First-principles data

At the RPA, on RPBE's structures level, ilmenite-type NiMnO3(0001) surface (sites: 1) shows a RPA adsorption energy of OH of 0.87 eV. According to RPA, on RPBE's structures, the (001) surface of ZnMoTeO6 in P21212 (sites: 1) has a RPA adsorption energy of OH of 2.12 eV.